First-principles data

[PBEsol on HSE06 geometries] 2H-aluminum nitride, Ir incorporated on the Al sublattice (Ir_Al), charge 0, spin 1, about C3v symmetry, nucleus: Al with 4 N at 1.88 to 1.91 Å, 3.21 Å from the atom with the most spin, mean of 3 alike (remark: the isotropic part lacks core polarization): isotropic hyperfine parameter a for ²⁷Al = 6.73 MHz, ²⁷Al anisotropic hyperfine constant b (A∥ = a + 2b) = 0.58 MHz
[PBEsol on HSE06 geometries] theta-aluminum oxide, complex formed by F incorporated on the O sublattice and a H interstitial defect (F_O–H_i), charge -1, spin 1/2, on the O site with 3 Al at a mean 1.83 Å, about C1 symmetry, nucleus: Al with 4 O at 1.78 to 1.83 Å, 2.61 Å from the atom with the most spin (remark: this charge is never the stable one; the isotropic part lacks core polarization): isotropic hyperfine parameter a for ²⁷Al = 183 MHz, ²⁷Al anisotropic hyperfine constant b (A∥ = a + 2b) = 12.1 MHz
[r2SCAN on HSE06 geometries] monoclinic HfO2 (P21/c), Al on Hf's site next to W on Hf's site, charge 0, spin 1/2, about C1 symmetry, nucleus: Al with 6 O at 1.85 to 2.18 Å, part of the defect, 3.8 Å from the atom with the most spin (remark: the isotropic part lacks core polarization): isotropic hyperfine parameter a for ²⁷Al = 1.90 MHz, ²⁷Al anisotropic hyperfine constant b (A∥ = a + 2b) = 0.47 MHz